With LAK on r²SCAN geometries, we obtain for an In atom (bonded to 6 O at 2.10 to 2.27 Å) in amorphous InGaZnO$_{4}$ (defect-free quenched configuration #6) (remark: such values missed their lab check, which had only other elements; a learned potential made the glass) a ¹¹⁵In quadrupole coupling C_Q (eQV_zz/h) of -157 MHz.